Computed values

Calculations on GaZr6CsSi9Te2 [#115] with r2SCAN+rVV10 yield an energy of formation of -0.8 eV per atom.
With DFT-r2SCAN, we obtain for W2TiO6 [#14] (NM calculation) an energy of formation of -2.5 eV per atom.
With DFT-HSE06, we obtain for Sn20Zn19CdN40 [#81] an energy of formation of 0.0 eV per atom.
Calculations on CrTi3C4 [#12] with DFT-r2SCAN yield an energy of formation of -0.7 eV per atom.
Calculations on Sn15AcLaBa15O48 [#146] with B3LYP yield an energy of formation of -2.3 eV per atom.
Calculations on GaBiO3 [#161] with r2SCANh yield an energy of formation of -1.6 eV per atom.
With DFT-r2SCAN, we obtain for K16O9 [#139] an energy of formation of -1.1 eV per atom.
With HSEsol, we obtain for WSc2N4 [#62] an energy of formation of -1.4 eV per atom.
With DFT-r2SCAN, we obtain for Pt3PbSn5 [P4/nmm] an energy of formation of -0.4 eV per atom.
Calculations on germanium(IV) oxide [#148] with DFT-r2SCAN yield an energy of formation of -1.7 eV per atom. As measured, GeO2 (phase not stated) has a formation enthalpy of -128.6 kcal/mol, or -1.859 eV/atom (298 K).
With DFT-r2SCAN, we obtain for Zr3AlCa2N4 [#194] an energy of formation of -1.5 eV per atom.
With DFT-r2SCAN, we obtain for NaMg6AlGe3O14HF [#2] an energy of formation of -2.6 eV per atom.
Calculations on dimolybdenum phosphide [#62] with DFT-r2SCAN yield an energy of formation of -0.3 eV per atom.
Calculations on Bi4Sn3Th8Sr4Sb5 [#156] with r2SCAN+rVV10 yield an energy of formation of -1.0 eV per atom.
With r2SCAN+U, we obtain for CuCrO4 [Imma] an energy of formation of -1.3 eV per atom.
With DFT-r2SCAN, we obtain for LiVB3 [R-3m] an energy of formation of -0.6 eV per atom.